Computed values

Q: What does DFT-r2SCAN give for intermetallic Ti$_{2}$MoGa (space group P4/mmm)?
A: The nearest neighbours (Ti–Mo) is 2.71 Å and the nearest neighbours (Ti–Ga) is 2.77 Å.

Q: What does DFT-r2SCAN give for intermetallic Ni$_{6}$RhIr (space group P-6m2)?
A: The site moments (Rh) is 0.99 μB and the site moments (Ir) is 0.84 μB.

Q: What does DFT-HSE06 give for the rubidium lead tin chloride Rb$_{3}$Pb$_{2}$SnCl$_{9}$ (space group P-3m1)?
A: The theoretical least direct gap is 2.12 eV, the theoretical band gap with spin-orbit coupling is 1.11 eV and the theoretical least direct gap with spin-orbit coupling is 1.11 eV.

Task: estimate the r²SCAN+U result for Fe4O5 (space group Cmcm).
Answer: mean Bader basin volume (Fe) 8.4 Å³ and mean Bader basin volume (O) 11.3 Å³